DFT results

Calculations on splitting of HCOOH* into HCO* and OH* on the (110) face of molybdenum with preadsorbed oxygen at 10.7 × 10¹⁴ cm⁻² (1.12 nm² cell) with optB88-vdW//rev-vdW-DF2 (remark: the same calculation in rev-vdW-DF2 missed its lab check on clean surfaces' barriers; the layer has a lower arrangement that the search missed; the barrier may be far too high, as the path may not begin at the reactant's lowest pose; counts from the reactant's rearranged layer; the top may be too high, as its layer is in a higher form than the reactant's) yield an activation barrier for the back reaction starting from separately adsorbed products of 2.25 eV and a TS energy shift, covered minus clean surface, gas-referenced of 1.18 eV.